Computed values

Formula & Symmetry & Case & Method & Remark & Result \\
\hline
monoclinic ZrO2 & P21/c & Cl on O's site next to interstitial H, charge -1, at a 3-fold site of O, C1 symmetry, local vibrational mode: the 2nd highest of 3 & r²SCAN & - & mode frequency (harmonic) 1141 cm^-1; harmonic vibrational frequency (72-site supercell, single k-point) 1162 cm^-1; ω_harm (defect H → D) 826 cm^-1 \\
amorphous indium gallium oxide with an atomic In:Ga ratio of 1:1 & - & O atom (neighbours Ga at 1.83 Å (which has 4 O), Ga at 2.01 Å (6 O), In at 2.11 Å (5 O)), defect-free, melt-quenched sample 5 & r²SCAN & not checked against measurements; a learned potential made the glass & initial-state O 1s core-level shift (CLS) from the mean O binding energy in the defect-free film -0.26 eV \\
Pca2₁ HfO2 with Ba on 6.25% and W on 6.25% of the cation sites & - & stress-free, one Hf28Ba2W2O64 SQS, most favourable unconstrained ferroelectric reversal path identified in a cell of 32 f.u. & HSE06 on r2SCAN+rVV10 geometries & the saddle is unconfirmed & calculated Eg (at the transition state) 3.86 eV \\
monoclinic HfO2 & P21/c & complex of an indium substitutional on hafnium and a copper interstitial, spin-1/2 center with charge +1 and roughly C1 symmetry & PBEsol on HSE06 geometries & - & total copper spin population 0.52 electrons; total hafnium spin population 0.00 electrons; total indium spin population 0.00 electrons; total oxygen spin population 0.48 electrons \\
MeCpH adsorbed on Hf/N-terminated HfN(100) & - & MeCpH: 1-methylcyclopentadiene & rev-vdW-DF2 & - & smallest bond length between C of the adsorbate and Hf of the surface 2.40 Å; smallest bond length between H of the adsorbate and Hf of the surface 2.23 Å; largest C-C bond length inside the adsorbate 1.57 Å \\
rhombohedral LaAlO3 & - & iron substitutional on aluminum, μ_tot(q = 0) = 5 μB, μ_tot(q = -1) = 4 μB & DD-r2SCAN & - & (0/-) thermodynamic transition level above the valence band edge 4.30 eV; (0/-) thermodynamic transition level below the conduction band edge 1.94 eV \\
amorphous In-Ga-Zn oxide (In:Ga:Zn = 2:1:2) & - & O atom (of a hydroxyl; neighbours Ga at 1.99 Å (which has 4 O), In at 2.25 Å (5 O), In at 2.30 Å (6 O); H at 1.025 Å; 1.02 Å from the defect) at interstitial H (charge -1; as a hydroxyl; nearest metals In at 2.6 Å, In at 2.7 Å, Ga at 2.7 Å, In at 2.8 Å and In at 3.0 Å) & LAK ΔSCF on r2SCAN geometries & a learned potential made the glass; it may ionize in a larger cell; metals trap two of the electrons, and in HSE06 such forms are almost never as stable as charge +1; includes a lasting rearrangement of the glass; without the cell's charged background, about 0.2 eV higher per unit of positive charge & O 1s core-level binding energy shift relative to the O average in the defect-free film 1.31 eV \\
Ta & Im-3m & N interstitial at the 1/2⟨111⟩ edge dislocation, b = 1/2⟨111⟩, line direction ⟨112⟩, slip plane (110), defect spacing of 8.0 Å along the line & PBEsol & - & nearest-neighbor distance of N in the bulk 2.01 Å; q_Löwdin(N), bulk -0.58 e \\
amorphous In-Zn oxide (In:Zn = 1:1) & - & Zn atom (bonded to 4 O; 3.50 Å from the defect) at interstitial H (charge -1; as H on metal; nearest metals Zn at 1.6 Å, Zn at 1.7 Å, In at 3.3 Å, Zn at 3.5 Å and In at 3.6 Å) & LAK on r2SCAN geometries & such values missed their lab check; a learned potential made the glass; usually not the lowest form at this charge; the sign means little, as η is near 1 & ⁶⁷Zn NQCC (C_Q) -14.1 MHz \\
As on In's site near the interface of HfO2 on In-terminated InAs(001) & - & 0.9 Å into the InAs from interface 2, the lower cation-terminated (001) face of InAs against HfO2, at a site bonded to 2 As + 2 O & HISS & one site in one model; shallow levels aren't counted & q (E_VBM ≤ EF ≤ E_CBM, InAs) 2 e \\
Cl adatom on Al/Co-terminated CoAl(110) pre-dosed with Al at 14.3 nm⁻² & - & periodic surface cell of 0.91 square nanometres & rev-vdW-DF2 & - & smallest bond length between Cl of the adsorbate and Al of the surface 2.13 Å \\
amorphous HfO2 on monolayer MoS2 & - & O atom (bonded to 3 Hf at 2.15 to 2.31 Å; 0.0 Å from the defect's centre; 2.0 Å into the amorphous HfO2 from the interface) at an O dangling bond (backed by three Hf) (charge -1; 2.0 Å into the amorphous HfO2 from the interface) in a stack & HSE06 on HSE06+D3(BJ) geometries & one small model of the interface & ground-state IAO charge of O -0.88 e \\
CuBe & Pm-3m & fully relaxed (110)[1-11] shear deformation & r²SCAN & not checked against measurements; the structure may change to another form before the highest stress & engineering shear strain at peak shear stress 26.2 % \\
the aqueous cleavage of the Si-N bond of Si(NHSiH3)2(NH2)-NHSiH3 (a cluster model of silicon nitride) by HF2⁻ with NH4⁺ & - & 3 further explicit waters, etchant at 1 mol/L, its parts already together, associative path & LC-ωPBE-D3(BJ)/SMD//B3LYP-D4 & this method missed its lab check & Gibbs free energy of the reactant complex relative to the separated reactants at 25 °C -4.1 kJ mol⁻¹; first transition-state free energy referenced to the reactants at infinite separation (silicon–fluorine bond formation, 25 °C) 28.7 kJ mol⁻¹; relative Gibbs energy of intermediate 1 (adduct, 25 °C, separated reactants = 0) -33.4 kJ mol⁻¹; relative free energy of the second transition structure (H transfer) at 25 °C, with the sum of the isolated reactants set to zero 0.0 kJ mol⁻¹; relative Gibbs energy of the adduct INT2 (25 °C, separated reactants as zero) 0.7 kJ mol⁻¹; free energy of the third activated complex (H transfer) relative to the sum of the individual reactant free energies at 25 °C 10.7 kJ mol⁻¹ \\
bulk AgCl & Fm-3m & etch reaction AgCl(s) + HCOOH(g) → Ag(HCOO)(g) + HCl(g) & ωB97M-V//r2SCAN+rVV10 & only r2SCAN+rVV10 has a lab check's verdict & overall ΔE per removed atom 2.94 eV \\
gallium dangling bond bonded to three N with Ge substituted for the gallium atom, near the interface of Si3N4 on the polar faces of GaN & - & d = 0.6 Å into GaN, interface 1: Ga-polar GaN(0001)/Si3N4 & HSE06 & one site in one model; this method missed its lab check & A_iso(73Ge) of the atom with the highest spin population, q = +1 -348.5 MHz \\
two-atom system of uncharged Tc and Re in free space & - & pair energy minus the sum of the isolated-atom energies, lowest state found & scalar-relativistic LDA & not checked against measurements; lacks spin-orbit coupling, which matters here & V(r = 1.8 Å) -5.067 eV; V(r = 2 Å) -6.045 eV \\
β-Si3N4(10-10) slab capped with 4.5 NH2/nm² and 4.5 NH/nm² & - & etch step (*N)3SiF + HCl(g) → (*N)2SiClF + *NH (HCl breaking the Si-N back bond), lateral cell size: 1.32 nm² & transition-state theory on HSE06-D3(BJ)//r2SCAN+rVV10 with a CCSD(T) cluster correction & r2SCAN+rVV10 missed its lab check on barriers; a higher saddle may lie on the way; a proton is already shared or passed in the adsorbed state & log10 k (k in s⁻¹, reaction from the adsorbed state, 25 °C) -25.5; log10 k (k in s⁻¹, reaction from the adsorbed state, 250 °C) -9.1; log10 k (k in s⁻¹, reaction from the adsorbed state, 600 °C) -0.4 \\
(101) surface of α-cristobalite SiO2 with a single-silanol density of 4.9 nm⁻² & - & O atom (in C13H17O4Zr; bonded to 2 O) of the adsorbed product of the step O-Zr(MeCp)2(OMe)* + O3 → O-Zr(MeCp)(OMe)(MeCpO3)* (earlier: Zr(MeCp)2Me(OMe) binds at O-H and loses Me as CH4), surface coverage 0.61 nm⁻² & PBEsol ΔSCF on r2SCAN+rVV10 geometries & its lab check passed, but had no case like this; the product may have lower forms; less sure, as electrons probably drifted into a level that the hole pulls down & O 1s binding energy (referenced to the vacuum level of the adsorbate-free surface, calibrated to one measured line) 540.37 eV; O 1s chemical shift referenced to the substrate's own O 1s line 2.43 eV \\
rutile SnO2 & P42/mnm & W on Sn's site, charge +1, spin 1/2, about D2h symmetry, nucleus: O with 3 Sn at 2.06 Å, 3.61 Å from the atom with the most spin, mean of 4 alike & r2SCAN on HSE06 geometries & sensitive to the k-mesh & ¹⁷O quadrupole coupling constant 6.47 MHz; atomic spin population (Voronoi partitioning) 0.001 electrons \\
Zn replacing Al near the interface of an amorphous Al2O3 layer on amorphous InGaZnO4 & - & a-InGaZnO4 side, 0.0 Å from interface 1, site with 5 O nearest neighbors & TASK & one site in one model; a metastable level in HSE06; the glass itself may hold the carrier; the same calculation in HSE06 missed its lab check & thermodynamic transition level ε(0/-1) relative to the valence band maximum of amorphous InGaZnO4 0.34 eV \\
gas-phase addition MoO2Cl2 + SiH3N(CH3)2 → MoO(N(CH3)2)(SiH3O)Cl2 & - & - & ωB97X-D3(BJ) & - & activation entropy ΔS‡ at 298 K and 1 bar for the singlet pathway from isolated reactants -209.2 J/(mol K); zero-point energy of the singlet transition state relative to the separated reactants 9.0 kJ mol⁻¹ \\
amorphous indium zinc oxide with an atomic In:Zn ratio of 2:1 & - & O atom (neighbours In at 2.15 Å (which has 6 O), In at 2.17 Å (5 O), In at 2.28 Å (6 O), In at 2.37 Å (5 O); 2.5 Å from the defect) at an O vacancy (charge +2; the missing O was bonded to 3 In; nearest metals In at 2.3 Å, In at 2.7 Å, In at 2.8 Å, Zn at 2.9 Å and Zn at 3.0 Å), broadened by 1 eV, energy scale aligned to the experimental peak of ZnO & LAK with a full core hole on r2SCAN geometries & not checked against measurements; a learned potential made the glass; includes a lasting rearrangement of the glass & peak absorption cross section at the oxygen K edge (1st peak out of 3) 0.89 Mb; maximum cross-section σ_max of O K-edge absorption peak 2 of 3 0.63 Mb; O K-edge NEXAFS cross section at the 3rd of 3 maxima 0.78 Mb \\
AlH(CH3)2* → AlH(CH3)* + CH3* on F-precovered, Al-terminated Al3Ti(110) (15.0 F/nm²) & - & periodic surface cell of 1.4 square nanometres & harmonic transition-state theory on RPBE//rev-vdW-DF2 & the surface itself rearranges; an adsorbed state may be short-lived; the layer has a lower arrangement that the search missed; the barrier may be too high, as the path starts above the reactants' lowest state; the saddle has no imaginary mode on a rigid slab; the layer rearranges into a higher form than its reference, and a lower one may exist; may include a further rebuilding of the surface; the saddle is mainly another motion than the bond's breaking & log10 of the forward rate constant in s⁻¹ at 200 °C -4.8; log10 of the forward rate constant in s⁻¹ at 300 °C -1.9; log10 of the forward rate constant in s⁻¹ at 400 °C 0.2 \\